At the PBEsol level, NaBi4O6I [P6/mmm] (remark: doubtful) shows a mh* (harmonic average over directions) of 1.427 m_e.